Simulation summary

## rhombohedral K₂InTiCl₆ (space group R3̄)
DFT-PBEsol results
heat of formation: -1.63 eV atom⁻¹

## trigonal Pd₃AgCu₂ (space group P3̄m1)
DFT-HSE06 results
remark: doubtful: it includes the strain energy of another functional's geometry
heat of formation: -0.14 eV atom⁻¹

## monoclinic In₇GaAl₂P₆As₄ (space group C2)
DFT-HSE06 results
heat of formation: -0.40 eV atom⁻¹

## Ti3FeRu5Si3 (space group Imm2)
DFT-PBEsol results
heat of formation: -0.88 eV atom⁻¹